According to SevenNet-0 (machine-learned potential), Ga3InAs3Sb [Amm2, No. 38] (shear strain of +4.5% between the [010] and [100] directions) has a lowest zone-centre optic mode frequency (negative when imaginary) of 49.42 cm⁻¹.